Compound; System; Method; Remark; Result
OH-bearing a-Al2O3 + 5.4 HF(ads)/nm² in a rearranged geometry; surface unit cell of 1.11 nm²; r²SCAN+rVV10; "a rebuilt layer, which a real surface needn't reach; from a provisional projection; one patch of a glass that a learned potential made"; "ICOHP_avg,before of retained O–Al back bonds for surface O that ends up bonded to 1 added H -5.77 eV; bond-averaged ICOHP for intact back bonds from surface O with 1 added H to neighboring Al, after modification -4.44 eV"
clean NiAl(110) surface after uptake of 1.1 H atoms/nm²; surface unit cell of 0.92 nm²; r²SCAN+rVV10; from a provisional projection; "ICOHP_avg,before of retained Ni–Al back bonds for surface Ni that ends up bonded to 1 added H -1.56 eV; bond-averaged ICOHP for intact back bonds from surface Ni with 1 added H to neighboring Al, after modification -1.42 eV"
clean RuAl(110) surface after uptake of 4.0 I atoms/nm²; surface unit cell of 1.00 nm²; r²SCAN+rVV10; "from a provisional projection; r2SCAN+rVV10's magnetism here may be an artefact"; "ICOHP_avg,before of retained Ru–Al back bonds for surface Ru that ends up bonded to 1 added I -1.94 eV; bond-averaged ICOHP for intact back bonds from surface Ru with 1 added I to neighboring Al, after modification -1.85 eV"
initially bare Al(111), after adsorbing 21.8 F per nm²; 0.83 nm² cell; r²SCAN+rVV10; "a rebuilt layer, which a real surface needn't reach; from a provisional projection"; "average ICOHP of the intact Al–Al back bonds before surface modification, for a lifted surface Al that binds 4 added F -2.22 eV; post-modification mean ICOHP of intact back-bonds to Al, for lifted surface Al bonded to 4 added F -2.11 eV"
initially bare AlN(10-10), after adsorbing 9.7 HF per nm²; 0.93 nm² cell; r²SCAN+rVV10; "a rebuilt layer, which a real surface needn't reach; from a provisional projection"; "ICOHP_avg,before of retained N–Al back bonds for surface N that ends up bonded to 1 added H -6.53 eV; bond-averaged ICOHP for intact back bonds from surface N with 1 added H to neighboring Al, after modification -5.59 eV"